Formula  Symmetry  Case  Theory  Remark  Result
chalcopyrite AgAlSe2  I-42d  O substituting for Se, 1 in 16  MACE-MPA-0 (machine-learned potential)  -  ΔE_sub -2.42 eV
BaPdO3  P63mc  (11-20) surface, 5.7 Å film  r²SCAN+rVV10  -  IP 4.88 eV
SmSF  P4/nmm, tetragonal  -  r²SCAN  -  density of states within about 0.2 eV of the Fermi energy 0.789 states/eV per atom; spin polarization around the Fermi energy 98.80 %; maximum local spin moment 5.128 μB
Cs₂Rb₂K₄Pd₃PtTe₈  P1, triclinic  -  SCAN+rVV10  doubtful  average electron effective mass 0.48 m_e
YSc2Te4  C2/m  (001) surface, 6.4 Å film  r²SCAN+SOC  -  density of states within about 0.2 eV of the Fermi energy 0.509 states/eV per atom
Ba₄PtAg₂(110)  C2/m, monoclinic  film thickness 9.0 Å  r²SCAN  -  average nearest-neighbor distance ⟨d_NN⟩ 2.977 Å; slab thickness d between the centres of the outermost atoms 7.985 Å; shortest nearest-neighbor distance 2.813 Å
ScCoFeGe2  I-4m2  (100) surface, 5.8 Å film  r²SCAN  doubtful: the cell isn't fully relaxed  density of states within about 0.2 eV of the Fermi energy 0.634 states/eV per atom; spin polarization around the Fermi energy 2.07 %; maximum local spin moment 2.415 μB
WPt₅(010)  Cmmm, orthorhombic  film thickness 11.7 Å  r²SCAN  -  average nearest-neighbor distance ⟨d_NN⟩ 2.694 Å; slab thickness d between the centres of the outermost atoms 9.555 Å; shortest nearest-neighbor distance 2.673 Å
ordered GaSe₀.₅S₀.₅  R3m, rhombohedral  2D sheet, 3L  GLLB-SC  -  theoretical bandgap 2.57 eV
Ga7N2P5  I-4m2  -  MACE-MPA-0 (machine-learned potential)  -  elastic stiffness coefficient c44 52.24 GPa; ν_VRH 0.295; theoretical Vickers hardness (H_v, empirical model) 6.194 GPa
Li3SrNb4O12  Im-3  neutral O vacancy, 40-atom cell  GGA-PBEsol  -  density of states within about 0.4 eV of the Fermi energy 0.218 states/eV per atom
Li₃NbO₄(100)  I4/mmm, tetragonal  film thickness 4.1 Å  r²SCAN+D3(BJ)  -  electron affinity χ 2.25 eV